First-principles data

Formula & Space group & Method & ΔHf [eV/atom] \\
\hline
Hf3ZrNi2Ga6 & R3m, #160 & r²SCAN & -0.54 \\